When LiTaSe2 (space group P63/mmc) (on the lattice of LiTaS2) is calculated with optB88-vdW (remark: without LO-TO splitting), the highest optical phonon frequency at Γ is 487 cm-1.